Computed values

| Compound | Symmetry | Case | Theory | Result |
|---|---|---|---|---|
| NiAl | Pm-3m | randomly placed interstitial N atoms, 6.1 per 100 lattice sites | PBEsol | root-mean-square displacement of the atoms from their lattice sites 0.19 Å; largest principal strain against the perfect crystal at equal volume (in any cell, uncertain by up to 2 points) 1.9 %; mean number of Al neighbors of an interstitial 3.8; mean number of Ni neighbors of an interstitial 2 |
| cubic copper | Fm-3m | aluminum atoms randomly occupying copper lattice sites, 5.8 per 100 lattice sites | PBEsol | root-mean-square displacement of the atoms from their lattice sites 0.03 Å; largest principal strain against the perfect crystal at equal volume (in any cell, uncertain by up to 2 points) 0.4 % |